La₂AgSi₃ [Fmmm]
functional: DFT (r2SCAN)
interband part of Im ε(ω) at a photon energy of 0.5 eV: 47
interband part of Im ε(ω) at a photon energy of 0.75 eV: 24
interband part of Im ε(ω) at a photon energy of 1 eV: 22
interband part of Im ε(ω) at a photon energy of 1.25 eV: 22
interband part of Im ε(ω) at a photon energy of 1.5 eV: 22
interband part of Im ε(ω) at a photon energy of 2 eV: 19